With r2SCAN, we obtain for MnAu3 (P63/mmc) an average Bader volume of Mn of 11.1 Å³ and an average Bader volume of Au of 19.0 Å³.

With r2SCAN, we obtain for TiVMnFe (F-43m) an average Bader volume of Ti of 10.1 Å³, an average Bader volume of V of 11.7 Å³, an average Bader volume of Mn of 15.7 Å³ and an average Bader volume of Fe of 15.9 Å³.

With r2SCAN, we obtain for Ag6Ga (R-3m) an average Bader volume of Ag of 17.4 Å³ and an average Bader volume of Ga of 15.7 Å³.

With r2SCAN, we obtain for Sc2Au2SnSi (Pm) an average Bader volume of Sc of 11.5 Å³, an average Bader volume of Au of 27.7 Å³, an average Bader volume of Sn of 26.2 Å³ and an average Bader volume of Si of 21.2 Å³.

Calculations on MnTi2(PO4)3 (R-3c) with r²SCAN+U yield an average Bader volume of Mn of 11.7 Å³, an average Bader volume of Ti of 7.3 Å³, an average Bader volume of P of 2.8 Å³ and an average Bader volume of O of 15.6 Å³.

Calculations on CaAuAl4 (Cmcm) with r2SCAN yield an average Bader volume of Ca of 13.7 Å³, an average Bader volume of Au of 36.2 Å³ and an average Bader volume of Al of 16.3 Å³.

Calculations on Cs3Bi5Cu2S10 (Pnnm) with r²SCAN+rVV10 yield an average Bader volume of Cs of 37.3 Å³, an average Bader volume of Bi of 22.3 Å³, an average Bader volume of Cu of 14.5 Å³ and an average Bader volume of S of 29.4 Å³.

With r2SCAN, we obtain for YTiNbO6 (P2_1/c) an average Bader volume of Y of 11.9 Å³, an average Bader volume of Ti of 7.2 Å³, an average Bader volume of Nb of 9.1 Å³ and an average Bader volume of O of 12.9 Å³.

With r²SCAN+rVV10, we obtain for Tl3Ce2BiS6 (C2/m) an average Bader volume of Tl of 30.5 Å³, an average Bader volume of Ce of 20.5 Å³, an average Bader volume of Bi of 22.2 Å³ and an average Bader volume of S of 29.6 Å³.

Calculations on La2CoIr3Si4 (P-4m2) with r2SCAN yield an average Bader volume of La of 19.9 Å³, an average Bader volume of Co of 13.6 Å³, an average Bader volume of Ir of 22.0 Å³ and an average Bader volume of Si of 13.6 Å³.

With r2SCAN, we obtain for Ca2NiC2 (C2/c) an average Bader volume of Ca of 14.9 Å³, an average Bader volume of Ni of 23.2 Å³ and an average Bader volume of C of 16.2 Å³.

Calculations on Y3MgAlS7 (P6_3) with r2SCAN yield an average Bader volume of Y of 14.7 Å³, an average Bader volume of Mg of 5.2 Å³, an average Bader volume of Al of 4.9 Å³ and an average Bader volume of S of 28.1 Å³.

With r2SCAN, we obtain for Y2CuGa3 (Pmm2) an average Bader volume of Y of 16.1 Å³, an average Bader volume of Cu of 19.4 Å³ and an average Bader volume of Ga of 22.4 Å³.

Calculations on Y6Si2SbSe3 (C2/m) with r²SCAN+rVV10 yield an average Bader volume of Y of 16.2 Å³, an average Bader volume of Si of 34.5 Å³, an average Bader volume of Sb of 38.6 Å³ and an average Bader volume of Se of 33.3 Å³.

Calculations on BaZnSe2 (Pnma) with r²SCAN+rVV10 yield an average Bader volume of Ba of 27.9 Å³, an average Bader volume of Zn of 15.4 Å³ and an average Bader volume of Se of 36.1 Å³.

With r2SCAN, we obtain for TaMo2 (I4/mmm) an average Bader volume of Ta of 15.4 Å³ and an average Bader volume of Mo of 16.8 Å³.

Calculations on Ce2PdGa10 (I4/mmm) with r2SCAN yield an average Bader volume of Ce of 22.5 Å³, an average Bader volume of Pd of 19.7 Å³ and an average Bader volume of Ga of 18.6 Å³.

With r2SCAN, we obtain for Mn2Pd3Au4 (C2/m) an average Bader volume of Mn of 11.0 Å³, an average Bader volume of Pd of 16.2 Å³ and an average Bader volume of Au of 18.4 Å³.

With r²SCAN+rVV10, we obtain for Pr2Co2I (P6_3/mmc) an average Bader volume of Pr of 23.2 Å³, an average Bader volume of Co of 19.4 Å³ and an average Bader volume of I of 40.6 Å³.

Calculations on La2Ni3RhP4 (P-4m2) with r2SCAN yield an average Bader volume of La of 19.1 Å³, an average Bader volume of Ni of 12.0 Å³, an average Bader volume of Rh of 16.9 Å³ and an average Bader volume of P of 16.8 Å³.

With r2SCAN, we obtain for Rh2FeAl (Fm-3m) an average Bader volume of Rh of 18.9 Å³, an average Bader volume of Fe of 10.0 Å³ and an average Bader volume of Al of 5.5 Å³.

Calculations on La3Y4S8 (C2/m) with r2SCAN yield an average Bader volume of La of 21.6 Å³, an average Bader volume of Y of 15.7 Å³ and an average Bader volume of S of 30.0 Å³.

With r2SCAN, we obtain for Li4SbS4 (Cmcm) an average Bader volume of Li of 3.7 Å³, an average Bader volume of Sb of 22.3 Å³ and an average Bader volume of S of 36.3 Å³.

Calculations on FrCuUSe3 (Cmcm) with r²SCAN+rVV10 yield an average Bader volume of Fr of 41.0 Å³, an average Bader volume of Cu of 14.7 Å³, an average Bader volume of U of 20.4 Å³ and an average Bader volume of Se of 34.0 Å³.